[r2SCAN meta-GGA] orthorhombic CoCr5V6 (#71): V/N = 12.5 A^3/atom
[r2SCAN meta-GGA] Al2GeSe (I-42d): Al 3p orbital occupancy per atom = 1.7, Ge 4s orbital occupancy per atom = 1.2, centroid of the occupied Ge 4s PDOS (E_VBM = 0) = -8.21 eV, Ge 4p orbital occupancy per atom = 3.3, centroid of the occupied Ge 4p PDOS (E_VBM = 0) = -1.75 eV, Se 4p orbital occupancy per atom = 4.5
[r2SCAN+rVV10] trigonal In2Te3 (#164): average Bader volume of In = 20.3 Å^3, average Bader volume of Te = 38.9 Å^3
[r2SCAN meta-GGA] monoclinic ZnTeO3 (#14): electric field gradient Vzz at Zn = 6.35 ×10²¹ V/m², EFG asymmetry (Zn) = 0.57, Zn quadrupolar coupling magnitude = 18.7 MHz, highest ν_NQR(Zn) = 5.32 MHz, electric field gradient Vzz at Te = -46.6 ×10²¹ V/m², EFG asymmetry (Te) = 0.31